When the reaction [WO(OH)2(H2O)3]²⁺ ⇌ [WO2(OH)(H2O)3]⁺ + H⁺ in aqueous solution is calculated with ωB97M-V/SMD//B3LYP-D4 with 12 explicit outer waters (remark: this method missed its lab check; the method's mean absolute error on like measurements is 1.6 log units), the pKa at 25 °C is -6.0 and the standard Gibbs energy of reaction at 25 °C is -34.3 kJ/mol.

When H2O adsorbed on a full inhibitor layer of trimethoxy(propyl)silane (bound by Si(nPr)(OMe)3 → SiC5H13O2* + CH2O* + ½ H2; 2.0 per nm²) on clean W(110) surface (1.48 nm² cell) is calculated with optB88-vdW//r2SCAN+rVV10 (remark: r2SCAN+rVV10 missed its lab check on layers' densities and losses; the reference surface relaxed to a lower form), the molecular adsorption energy (negative if bound) is -0.32 eV.

We ran HSE06 on r2SCAN geometries on an In atom (neighbours O at 2.10, 2.11, 2.12, 2.16 and 2.22 Å; nearest metal Ga at 3.08 Å; 2.45 Å from the defect) at an O vacancy (charge +1; the missing O was bonded to 2 In, 1 Ga and 1 Zn; nearest metals Ga at 1.8 Å, In at 2.3 Å, In at 2.4 Å, Zn at 2.5 Å and Ga at 3.2 Å) in amorphous 2:1:3 indium-gallium-zinc oxide (remark: a learned potential made the glass; it may ionize in a larger cell; this form is never the stable one in HSE06) and found that its net s spin on the atom (in its PAW sphere) is 0.011 electrons, its net p spin on the atom (in its PAW sphere) is 0.007 electrons and its net d spin on the atom (in its PAW sphere) is 0.004 electrons.

When Be replacing Ta in B-tantala is calculated with r2SCAN meta-GGA (remark: this charge state isn't settled), the Bader charge of the Be atom (defect charge +3) is 1.77 e, the Bader charge of the Be atom (defect charge +2) is 1.77 e, the Bader charge of the Be atom (defect charge +1) is 1.77 e, the Bader charge of the Be atom (defect charge 0) is 1.77 e and the Bader charge of the Be atom (defect charge -3) is 1.77 e.

When the reaction AsH3(g) → AsH2* + H* (dissociative adsorption; AsH2 goes to the Si atom and H to the P atom) at the two atoms of one dimer (bare Si and bare P) on clean Si(001)-2×1 (2.36 nm² cell) is calculated with r2SCAN+rVV10, the As-Si distance at the transition state (a bond that the reaction forms) is 2.41 Å, the H-P distance at the transition state (a bond that the reaction forms) is 1.99 Å, the As-H distance at the transition state (a bond that the reaction breaks) is 1.66 Å and the lower bound on the transition state's imaginary frequency is 916 cm-1.

We ran harmonic transition-state theory on optB88-vdW//rev-vdW-DF2 on the reaction SiH* → H* + Si* on Si-terminated HfSi(210) (axes b < c < a) (remark: the same calculation in rev-vdW-DF2 missed its lab check on barriers) and found that its log10 of the forward rate constant in s⁻¹ (200 °C) is 9.7, its log10 of the forward rate constant in s⁻¹ (300 °C) is 10.3, its log10 of the forward rate constant in s⁻¹ (400 °C) is 10.8 and its log10 of the backward rate constant in s⁻¹ (300 °C, per site at unit coverages) is 9.8.

We ran ωB97M-V//PBE0-D3(BJ) on gaseous Ru(tBu-amd)2(CO)2 (tBu-amd: N,N'-di-tert-butylacetamidinato) and found that its ground-state spin multiplicity is 1.

When the gas-phase reaction ZnMe(NEt2) → ZnMe(NHEt) + C2H4 is calculated with PBE0-D3(BJ) (remark: not checked against measurements), the activation enthalpy at 298 K (one step) is 258.3 kJ/mol and the activation entropy at 298 K and 1 bar (one step) is 8 J/(mol K).

When rutile TiO2 with 4 Ga for Ti and 4 Sb for Ti in 8 formula units (lowest arrangement found, stress-free, space group P-421m, the ideal rutile cell's axes a ≤ b) is calculated with DFT (PBEsol) (remark: the same calculation in r2SCAN+rVV10 missed its lab check; undoped rutile TiO2 comes out much too soft), the soft-mode frequency along a is 245 cm-1, the soft-mode frequency along b is 245 cm-1 and the soft-mode frequency along c is 314 cm-1.

When missing O atom near the interface of a SiO2 film on Si(001) (0.0 Å into the Si from interface 1, total charge +1, reaction: Si-H-Si → Si-Si + H on a nearby anion) is calculated with r2SCAN meta-GGA (remark: one path at one site in one model; more than one step, with one saddle converged; only H's modes are counted; not checked against measurements), the zero-point correction to the forward barrier (with hydrogen) is -0.123 eV, the zero-point correction to the forward barrier (with deuterium) is -0.087 eV, the zero-point correction to the reverse barrier (with hydrogen) is -0.185 eV, the zero-point correction to the reverse barrier (with deuterium) is -0.131 eV, the zero-point correction to the reaction energy (with hydrogen) is 0.062 eV and the zero-point correction to the reaction energy (with deuterium) is 0.044 eV.

When tetragonal (P42/nmc) Hf0.5Zr0.5O2 with Lu on 6.25% of the cation sites and compensating vacancies on 1.56% of the O sites (stress-free, one quasi-random Hf15Zr15Lu2O63 cell) is calculated with r2SCAN+rVV10, the volume per cation site is 33.28 Å³.

When near-interface regular Ge-Ge bond in GeO2 on Ge(001) (1.1 Å into the Ge from interface 1, total charge 0, reaction: among the atoms of Ge-Ge + NH3, a step that breaks Ge-Ge, Ge-Ge, Ge-N and N-H and forms Ge-H, Ge-N and Ge-H) is calculated with r2SCAN meta-GGA (remark: one path at one site in one model; a more direct path may be much lower; only H's modes are counted; not checked against measurements), the zero-point correction to the forward barrier (with hydrogen) is -0.210 eV, the zero-point correction to the forward barrier (with deuterium) is -0.149 eV, the zero-point correction to the reverse barrier (with hydrogen) is -0.046 eV, the zero-point correction to the reverse barrier (with deuterium) is -0.032 eV, the zero-point correction to the reaction energy (with hydrogen) is -0.165 eV and the zero-point correction to the reaction energy (with deuterium) is -0.117 eV.

When a free-standing (010) film of 2 cation layers cut from polar orthorhombic (Pca21) HfO2 (polar axis c, bare) is calculated with r2SCAN+rVV10 (remark: the same calculation in HSE06 missed its lab check; the k-mesh can miss a band edge), the ionisation energy (from the bulk band edge, mean of both faces) is 7.50 eV.

We ran PBEsol ΔSCF on r2SCAN+rVV10 geometries on a C atom (in C9H15Pt; bonded to 3 C and Pt) of the adsorbed product of the step Pt(MeCp)Me3 → C9H15Pt* + H* (Pt(MeCp)Me3 dissociates at a C-H bond of the ring's methyl) on clean Ru(0001) surface (coverage 0.99 per nm²) (remark: its lab check passed, but had no case like this; the product may have lower forms) and found that its core-level C 1s binding energy (from the Fermi level, calibrated to one measured line) is 285.50 eV.

When the bcc Mo(110) / 7 atomic planes of N-terminated rock-salt TiN(111) / fcc Cu(111) junction (listed from the bottom up, matched at 10:9:12 surface cells, strained by up to 1.9%, each crystal's close-packed rows turned from the last one's by 0° then 29°) is calculated with RPBE (remark: the same calculation in r2SCAN missed its lab check; an idealized interface), the work of adhesion (between the lower Mo and the TiN) is 3.94 J/m² and the work of adhesion (between the TiN and the upper Cu) is 1.12 J/m².

We ran r2SCAN+rVV10 on wurtzite GaN co-doped with Li (12.5% of cation sites) and Hf (25% of cation sites) (stress-free, one quasi-random Ga30Hf12Li6N48 cell, single domain) (remark: not checked against measurements) and found that its piezoelectric constant e33 is 2.76 C/m², its piezoelectric constant e31 is -0.52 C/m², its piezoelectric constant e15 is -0.20 C/m² and its piezoelectric constant e31,f of a clamped film is -2.34 C/m².

We ran PBE0-D3(BJ)//ωB97X-D3(BJ) on the gas-phase ion-pair formation e⁻ + NHEt → NEt⁺ (rearranged) + H⁻ + e⁻ (parent molecule: ethylaminyl radical) (remark: not checked against measurements) and found that its thermochemical threshold energy at 0 K is 9.87 eV.

We ran HSE06 on r2SCAN+rVV10 geometries on a free-standing (101) film of 5 cation layers cut from polar orthorhombic (Pca21) Hf0.5Zr0.5O2 (polar axis c, Hf and Zr in alternate planes, bare) (remark: not checked against measurements; it may have no barrier to the lower form; only metastable; the k-mesh can miss a band edge) and found that its electron affinity (from the bulk band edge, polarization's positive face) is 1.28 eV and its electron affinity (from the bulk band edge, polarization's negative face) is 2.36 eV.

When polar orthorhombic (Pca21) ZrO2 with Y on 6.25% of the cation sites and Nb on 6.25% of the cation sites ((001) film at -2% biaxial strain, one quasi-random Zr28Y2Nb2O64 cell, uniform polarization reversal with oxygen crossing the cation planes, through Pbcm) is calculated with DFT (PBEsol) (remark: not checked against measurements), the switching barrier is 115.5 meV per formula unit, the energy of the reversed state relative to the start, with the dopants left in place is 0.2 meV per formula unit and the spontaneous polarization (half the charge switched along c) is 64.9 μC/cm².

We ran r2SCAN meta-GGA on a vacancy of Si in 4H-SiC in P63mc (on the hexagonal site of Si, net spin 2 μB at charge 0 and 3 μB at charge -1, in a metastable form at charge 0) (remark: may be a broken-symmetry spin state; this method missed its lab check) and found that its transition level above valence band (0/-1) is 0.85 eV and its transition level below conduction band (0/-1) is 1.76 eV.

When Pb replacing Al in corundum (aluminum oxide) (charge +1, no free-carrier scattering, averaged over directions) is calculated with PBEsol (partly with r2SCAN force constants) + T-matrix and Boltzmann transport (remark: the same calculation in r2SCAN missed its lab check on dopants that give free carriers; the defect's scattering is probably a little low; may not be converged in the phonon mesh), the threshold defect concentration (lowering the lattice thermal conductivity at 300 K by 10%) is 1.3e+19 cm⁻³ and the threshold defect concentration (lowering the lattice thermal conductivity at 300 K by 50%) is 2.5e+20 cm⁻³.

When atomic F adsorbed on Si-terminated MnP-type RhSi(011) (axes b < a < c) is calculated with detailed balance with unit sticking on r2SCAN+rVV10//rev-vdW-DF2 (remark: the same calculation in rev-vdW-DF2 missed its lab check on binding energies), the log10 of the desorption rate constant in s⁻¹ (200 °C) is -42.5, the log10 of the desorption rate constant in s⁻¹ (300 °C) is -32.6 and the log10 of the desorption rate constant in s⁻¹ (400 °C) is -25.6.

When a Li interstitial in B4 zinc oxide (in its lowest form at each charge) is calculated with HSE06 hybrid DFT (remark: not checked against measurements), the lowest principal value of the elastic dipole (positive if it expands the crystal) (charge +1, Fermi level at the valence band top) is 4.9 eV, the middle principal value of the elastic dipole (positive if it expands the crystal) (charge +1, Fermi level at the valence band top) is 5.8 eV and the highest principal value of the elastic dipole (positive if it expands the crystal) (charge +1, Fermi level at the valence band top) is 5.8 eV.

We ran RPBE on Ru migration by the vacancy mechanism in fluorite-type CoSi2 in Fm-3m (path: the lowest for long-range travel, on Co's site, paired with a vacancy of Co) (remark: not checked against measurements) and found that its migration barrier is 2.17 eV.